Simulation summary

cobalt germanide CoGe2 (Cmce, orthorhombic), +1% (001) biaxial strain
functional: DFT-PBEsol
maximum distance from Co to its first-shell neighbors: 2.531 Å
εzz (z normal to the (001) plane): -0.667 %

AlAsGaN (Pm, monoclinic)
functional: PET-OMat-S (machine-learned potential)
remark: without LO-TO splitting
highest-frequency Γ mode without LO–TO splitting: 697 cm^-1

Pb2Cd3ZnSe6 (P4/mmm), at 2 GPa
functional: TPSS
average DOS within approximately ±0.4 eV of the Fermi level: 0.160 states/eV per atom

vanadium carbide VC (P-6m2, hexagonal), +1% (0001) biaxial strain
functional: MACE-MPA-0 (machine-learned potential)
remark: without LO-TO splitting
highest-frequency Γ mode without LO–TO splitting: 497 cm^-1

delta′-NTi2 (I4_1/amd, tetragonal), -1.5% (001) biaxial strain
functional: GFN1-xTB (tight binding)
total energy per atom referenced to zero strain: 3.841 meV per atom
mean biaxial stress (tension positive): -3.562 GPa

calcium titanium tin oxide Ca3Ti2SnO9 (Cm, monoclinic)
functional: DFT-PBE
remark: doubtful
mh* (harmonic average over directions): 1.562 m_0

manganese zinc telluride MnZnTe2 (P-4m2, tetragonal)
functional: DFT (LDA)
remark: not the ground state; doubtful
average DOS within approximately ±0.2 eV of the Fermi level: 0.323 states/eV per atom
degree of spin polarisation around EF: -32.84 %
E − E(Pnnm): -9.08 meV per atom

CdZn2S3 (P3m1), +1.5% uniaxial strain along [11-20]
functional: Stillinger-Weber (force field)
total energy per atom referenced to zero strain: 1.596 meV per atom
σ (uniaxial, tension positive): 1.633 GPa